Simulation summary

* Ge1 K2 Pt1 (P$\bar{3}$m1): r²SCAN volume 32.8 Å3/atom